{"compound": "Ni2IrZn4", "space_group": "I4/mmm, No. 139", "system": "193Ir nuclear gamma resonance (NGR) spectrum", "method": "r2SCAN", "Ir quadrupole splitting [mm/s]": 1.70, "main component Vzz of the EFG tensor at Ir [×10²¹ V/m²]": 11.0, "EFG asymmetry parameter η at the Ir site": 0.00}
{"compound": "Ti2MnPt3", "space_group": "P4/mmm, No. 123", "method": "r²SCAN+SOC", "magnetic anisotropy constant K [MJ/m³]": -0.79, "E_MAE [meV per magnetic atom]": -0.45}
{"compound": "Co8Ir", "space_group": "I4/mmm, No. 139", "method": "r2SCAN", "λ at the reflectance dip [nm]": 410}
{"compound": "Ba2FeIr3O12", "space_group": "R-3m, No. 166", "system": "193Ir nuclear gamma resonance (NGR) spectrum", "method": "r2SCAN", "Ir quadrupole splitting [mm/s]": -3.73, "main component Vzz of the EFG tensor at Ir [×10²¹ V/m²]": -22.4, "EFG asymmetry parameter η at the Ir site": 0.71}
{"compound": "K6OBr3", "space_group": "R-3c", "method": "r²SCAN+rVV10", "number of interstitial electrons per formula unit": 0.47}
{"compound": "Ti2Ir2Au", "space_group": "P4/mbm", "system": "193Ir Mössbauer spectrum", "method": "r2SCAN", "Ir quadrupole splitting [mm/s]": -0.52, "main component Vzz of the EFG tensor at Ir [×10²¹ V/m²]": -3.19, "EFG asymmetry parameter η at the Ir site": 0.56}
{"compound": "NiPt2", "space_group": "I4/mmm, No. 139", "method": "r2SCAN", "CIE 1976 a* coordinate": -1}
{"compound": "Zr2Fe2Co2GaAl", "space_group": "P-4m2", "method": "r²SCAN+SOC", "magnetic anisotropy constant K [MJ/m³]": 0.12, "E_MAE [meV per magnetic atom]": 0.021}
{"compound": "CePuPBr2", "space_group": "P3m1", "method": "r²SCAN+rVV10", "avg. Im ε_inter for λ from 800 to 2500 nm": 11}
{"compound": "melt-quenched amorphous Ni0.55Hf0.25Zr0.2", "method": "r2SCAN", "remark": "a learned potential made the glass; the density missed its lab check", "modulus of elasticity [GPa]": 82.721, "mean coordination by solid-angle shells": 12.003, "mean bond length by solid-angle shells [Å]": 2.801}
{"compound": "R-3m Bi2Te2Se(0001) on I4/m CsAgO(110)", "method": "r²SCAN+rVV10 with HSE06 band edges", "remark": "this method missed its lab check", "ΔEv (Bi2Te2Se relative to CsAgO) [eV]": -0.07, "ΔEc (Bi2Te2Se relative to CsAgO) [eV]": -2.57}
{"compound": "ZnSnF6", "space_group": "R-3, No. 148", "system": "Sb(Sn) defect, Δμ at the growth limit of lowest defect ΔHf", "method": "r²SCAN with HSE06 band edges", "remark": "further charges may be stable", "defect formation energy with EF halfway between the VBM and CBM [eV]": -0.83}
{"compound": "Ba2PdPt4Sn3", "space_group": "P-4m2, No. 115", "method": "r2SCAN", "main component Vzz of the EFG tensor at Pd [×10²¹ V/m²]": -0.53}
{"compound": "Mg3Au2In3", "space_group": "P-62m, No. 189", "system": "197Au nuclear gamma resonance (NGR) spectrum", "method": "r2SCAN", "Au quadrupole splitting [mm/s]": 1.19, "main component Vzz of the EFG tensor at Au [×10²¹ V/m²]": 11.2, "EFG asymmetry parameter η at the Au site": 0.00}
{"compound": "GaVO4", "space_group": "Cmcm, No. 63", "system": "Gd(Ga) defect, Δμ at the growth limit of lowest defect ΔHf", "method": "r²SCAN with HSE06 band edges", "defect formation energy of the 0 charge state for EF at the valence band edge [eV]": 1.66}
{"compound": "Ti4Pd4Au", "space_group": "I4/mmm, No. 139", "method": "r2SCAN", "main component Vzz of the EFG tensor at Au [×10²¹ V/m²]": -12.7, "EFG asymmetry parameter η at the Au site": 0.00, "magnitude of the Au quadrupole coupling constant [MHz]": 168, "highest NQR transition frequency for Au [MHz]": 84.2}
{"compound": "Ti5FeNi4", "space_group": "P4/mmm, No. 123", "method": "r²SCAN+SOC", "local orbital moment on Fe for spin quantisation along the c axis [μ_B]": 0.017, "μ_orb of Fe (spins ∥ a) [μ_B]": 0.018}
{"compound": "Ba3Pd8Au", "space_group": "R3m, No. 160", "method": "r2SCAN", "main component Vzz of the EFG tensor at Au [×10²¹ V/m²]": -5.32, "EFG asymmetry parameter η at the Au site": 0.00, "magnitude of the Au quadrupole coupling constant [MHz]": 70.3, "highest NQR transition frequency for Au [MHz]": 35.2}
{"compound": "Ba2PbIrO6", "space_group": "C2/m, No. 12", "method": "r2SCAN", "main component Vzz of the EFG tensor at Pb [×10²¹ V/m²]": -1.47}
{"compound": "Fe2NbGa", "space_group": "P4/mmm", "method": "r²SCAN+SOC", "magnetic anisotropy constant K [MJ/m³]": 1.03, "E_MAE [meV per magnetic atom]": 0.18}
{"compound": "Ca(OH)Cl", "space_group": "P6_3mc, No. 186", "system": "V(H) defect, Δμ at the growth limit of lowest defect ΔHf", "method": "r²SCAN with HSE06 band edges", "defect formation energy of the +3 charge state for EF at the valence band edge [eV]": 0.48, "defect formation energy of the +2 charge state for EF at the valence band edge [eV]": 0.14, "defect formation energy of the +1 charge state for EF at the valence band edge [eV]": 0.06, "defect formation energy of the 0 charge state for EF at the valence band edge [eV]": 1.42, "defect formation energy of the -1 charge state for EF at the valence band edge [eV]": 4.21}
{"compound": "Zr2Mn2Sn", "space_group": "Cmmm, No. 65", "method": "r²SCAN+SOC", "local orbital moment on Mn for spin quantisation along the c axis [μ_B]": 0.007, "orbital magnetic moment of manganese with spins along [1 0.42 0] [μ_B]": 0.002}
{"compound": "LiGa4VO8", "space_group": "C2/m, No. 12", "method": "r²SCAN+SOC", "magnetic anisotropy constant K [MJ/m³]": 0.0008, "E_MAE [meV per magnetic atom]": 0.0007}
{"compound": "YSc4Al5", "space_group": "P4/mmm, No. 123", "system": "neutral V(Y) defect, Y-rich regime", "method": "r2SCAN", "remark": "ends as Sc on Y's site beside a vacancy of Sc", "ΔEf [eV]": 1.16}